At the ωB97M-V/SMD//B3LYP-D4 level, the aqueous cleavage of the Zr-O bond of ZrF3-OSi(OH)3 (a cluster model of a silicate of Zr) by acid hydrolysis with H3O⁺ (3 further explicit waters, etchant at 1 mol/L, hydrolysis) (remark: this method missed its lab check; the change with temperature is unreliable; B3LYP-D4 and ωB97M-V disagree, so the saddle may be misplaced; the metal has fewer neighbors than in many solids, so may react far more easily than its film; the metal may hold too few waters; ωB97M-V's barriers on metals are below measured ones; forms with a further bridge, which can be much lower, were left out) shows a Gibbs energy barrier at 80 °C (largest rise from the reactants or any minimum reached first) of 5.0 kJ/mol, a log10 of the Eyring rate per bond in s⁻¹ (80 °C, 1 mol/L of etchant) of 12.1, a Gibbs energy barrier at 160 °C (largest rise from the reactants or any minimum reached first) of 5.5 kJ/mol and a log10 of the Eyring rate per bond in s⁻¹ (160 °C, 1 mol/L of etchant) of 12.3. According to ωB97M-V/SMD//B3LYP-D4, the aqueous cleavage of the Si-O bond of SiF3-OTi(OH)3 (a cluster model of a silicate of Ti) by HF with H3O⁺ (3 further explicit waters, etchant at 1 mol/L, its parts already together, associative path) (remark: this method missed its lab check; the change with temperature is unreliable; the metal has fewer neighbors than in many solids, so may react far more easily than its film; the metal may hold too few waters; forms with a further bridge, which can be much lower, were left out) has a Gibbs energy barrier at 80 °C (largest rise from the reactants or any minimum reached first, even off the path) of 32.8 kJ/mol and a log10 of the Eyring rate per bond in s⁻¹ (80 °C, 1 mol/L of preassociated etchant) of 8.0. According to ωB97M-V/SMD//B3LYP-D4, the H3PO4-facilitated reaction of water with SiH3-H that breaks the Si–H bond in aqueous solution (3 extra explicit H2O, [etchant] = 1 M, direct route, no adduct) (remark: this method missed its lab check; the change with temperature is unreliable) has a Gibbs energy barrier at 80 °C (largest rise from the reactants or any minimum reached first) of 139.0 kJ/mol, a log10 of the Eyring rate per bond in s⁻¹ (80 °C, 1 mol/L of etchant) of -7.7, a Gibbs energy barrier at 160 °C (largest rise from the reactants or any minimum reached first) of 151.6 kJ/mol and a log10 of the Eyring rate per bond in s⁻¹ (160 °C, 1 mol/L of etchant) of -5.3. At the ωB97M-V/SMD//B3LYP-D4 level, the Ge–Ge bond-breaking reaction of N(CH3)4⁺/OH⁻ with Ge(GeH3)3-GeH3, a cluster model for germanium, in water (explicit solvation by 3 extra waters, 1 molar etchant in preassociated form, direct channel, not via an adduct) (remark: this method missed its lab check; the change with temperature is unreliable; ωB97M-V's barriers for Ge and SiGe are far above those from measured etch rates) shows a Gibbs energy barrier at 80 °C (largest rise from the reactants or any minimum reached first) of 120.9 kJ/mol and a log10 of the Eyring rate per bond in s⁻¹ (80 °C, 1 mol/L of preassociated etchant) of -5.0. At the ωB97M-V/SMD//B3LYP-D4 level, the cleavage of the Si-N bond in Si(NH2)2(OH)-NHSiH3 (a Si3N4 model cluster) by aqueous F⁻ (4 additional explicit water molecules, 1 M etchant, associative mechanism) (remark: this method missed its lab check; the change with temperature is unreliable; ωB97M-V's Si-N barriers are far below those from measured etch rates) shows a Gibbs energy barrier at 80 °C (largest rise from the reactants or any minimum reached first) of 77.1 kJ/mol and a log10 of the Eyring rate per bond in s⁻¹ (80 °C, 1 mol/L of etchant) of 1.5. According to ωB97M-V/SMD//B3LYP-D4, the aqueous cleavage of the Si-Si bond of Si(OSiH3)2(SiH3)-SiH3 (a cluster model of silicon under its native oxide) by F⁻ (3 additional explicit water molecules, 1 M etchant, associative mechanism) (remark: this method missed its lab check; the change with temperature is unreliable; B3LYP-D4 and ωB97M-V disagree, so the saddle may be misplaced) has a Gibbs energy barrier at 80 °C (largest rise from the reactants or any minimum reached first) of 67.1 kJ/mol and a log10 of the Eyring rate per bond in s⁻¹ (80 °C, 1 mol/L of etchant) of 2.9. At the ωB97M-V/SMD//B3LYP-D4 level, the aqueous cleavage of the Si-O bond of Si(OH)3-OSi(OH)3 (a cluster model of SiO2) by H3PO4 (6 further explicit waters, etchant at 1 mol/L, associative path) (remark: this method missed its lab check; the change with temperature is unreliable) shows a Gibbs energy barrier at 80 °C (largest rise from the reactants or any minimum reached first) of 82.4 kJ/mol, a log10 of the Eyring rate per bond in s⁻¹ (80 °C, 1 mol/L of etchant) of 0.7, a Gibbs energy barrier at 160 °C (largest rise from the reactants or any minimum reached first) of 102.5 kJ/mol and a log10 of the Eyring rate per bond in s⁻¹ (160 °C, 1 mol/L of etchant) of 0.6. At the ωB97M-V/SMD//B3LYP-D4 level, the aqueous cleavage of the Si-Si bond of Si(OH)3-Si(SiH3)(GeH3)2 (a cluster model of SiGe) by OH⁻ (3 further explicit waters, etchant at 1 mol/L, associative path) (remark: this method missed its lab check; the change with temperature is unreliable) shows a Gibbs energy barrier at 80 °C (largest rise from the reactants or any minimum reached first) of 53.2 kJ/mol and a log10 of the Eyring rate per bond in s⁻¹ (80 °C, 1 mol/L of etchant) of 5.0. According to ωB97M-V/SMD//B3LYP-D4, acid-promoted hydrolysis of the Ge–N linkage in GeF3-NH2, a molecular model of surface-oxidised germanium nitride, by H3O⁺ in the aqueous phase (3 additional explicit water molecules, 1 M etchant, associative mechanism) (remark: this method missed its lab check; the change with temperature is unreliable) has a Gibbs energy barrier at 80 °C (largest rise from the reactants or any minimum reached first) of 101.2 kJ/mol, a log10 of the Eyring rate per bond in s⁻¹ (80 °C, 1 mol/L of etchant) of -2.1, a Gibbs energy barrier at 160 °C (largest rise from the reactants or any minimum reached first) of 101.6 kJ/mol and a log10 of the Eyring rate per bond in s⁻¹ (160 °C, 1 mol/L of etchant) of 0.7. According to ωB97M-V/SMD//B3LYP-D4, the aqueous scission of the silicon–oxygen bond in SiF3-OSi(OH)3 (a molecular model for SiO2) by H3PO4 in the presence of H3O⁺ (3 extra explicit H2O, [preassociated etchant] = 1 M, associative mechanism) (remark: this method missed its lab check; the change with temperature is unreliable) has a Gibbs energy barrier at 80 °C (largest rise from the reactants or any minimum reached first) of 71.8 kJ/mol, a log10 of the Eyring rate per bond in s⁻¹ (80 °C, 1 mol/L of preassociated etchant) of 2.2, a Gibbs energy barrier at 160 °C (largest rise from the reactants or any minimum reached first) of 91.1 kJ/mol and a log10 of the Eyring rate per bond in s⁻¹ (160 °C, 1 mol/L of preassociated etchant) of 2.0. According to ωB97M-V/SMD//B3LYP-D4, Si–N bond cleavage in Si(CH2SiH3)(OH)2-NHSiH3 (SiCN cluster model) by two HF molecules in aqueous solution (3 extra explicit H2O, [preassociated etchant] = 1 M, associative mechanism) (remark: this method missed its lab check; the change with temperature is unreliable; ωB97M-V's Si-N barriers are far below those from measured etch rates) has a Gibbs energy barrier at 80 °C (largest rise from the reactants or any minimum reached first) of 51.3 kJ/mol and a log10 of the Eyring rate per bond in s⁻¹ (80 °C, 1 mol/L of preassociated etchant) of 5.3. According to ωB97M-V/SMD//B3LYP-D4, the aqueous cleavage of the Si-O bond of Si(C2H5)(CH3)2-OSiH3 (a cluster model of a silylated oxide or low-k film) by HF (3 further explicit waters, etchant at 1 mol/L, direct path with no adduct) (remark: this method missed its lab check; the change with temperature is unreliable) has a Gibbs energy barrier at 80 °C (largest rise from the reactants or any minimum reached first) of 116.2 kJ/mol and a log10 of the Eyring rate per bond in s⁻¹ (80 °C, 1 mol/L of etchant) of -4.3. At the ωB97M-V/SMD//B3LYP-D4 level, the aqueous cleavage of the Si-O bond of Si(OH)3-OB(OH)2 (a cluster model of borosilicate glass) by H2PO4⁻ (3 further explicit waters, etchant at 1 mol/L, associative path) (remark: this method missed its lab check; the change with temperature is unreliable) shows a Gibbs energy barrier at 80 °C (largest rise from the reactants or any minimum reached first) of 64.8 kJ/mol, a log10 of the Eyring rate per bond in s⁻¹ (80 °C, 1 mol/L of etchant) of 3.3, a Gibbs energy barrier at 160 °C (largest rise from the reactants or any minimum reached first) of 82.3 kJ/mol and a log10 of the Eyring rate per bond in s⁻¹ (160 °C, 1 mol/L of etchant) of 3.0. According to ωB97M-V/SMD//B3LYP-D4, the SiH(OH)-Si bond along an edge of a ten-atom silicon cage with H caps, as on Si(100), under aqueous H2O2/NH3 oxidation (3 more explicit waters, c(etchant) = 1 mol/L, etchant preassembled, oxidation in multiple steps) (remark: this method missed its lab check; the change with temperature is unreliable) has a Gibbs energy barrier at 80 °C (largest rise from the reactants or any minimum reached first) of 59.9 kJ/mol and a log10 of the Eyring rate per bond in s⁻¹ (80 °C, 1 mol/L of preassociated etchant) of 4.0.